Computed values

We ran PBE on Ge3Si(10-10) (P63mc, No. 186) (d_slab = 3.4 Å, hydrogen termination) and found that its ionization potential (IP) is 4.87 eV.

We ran PBEsol on a (001)-cut slab of GeO2 (approx. thickness 7 Å, Sn instead of the outermost Ge) and found that its ionization potential (IP) is 5.69 eV.

When InYAl2N4(11-20) (P3m1, No. 156) (8.5 Å thick film) is calculated with PBEsol, the theoretical minimum direct energy gap is 1.301 eV.

We ran LDA on W3GeSi5(010) (Fmm2, No. 42) (20.5 Å thick film) and found that its E_vac − EF is 4.46 eV.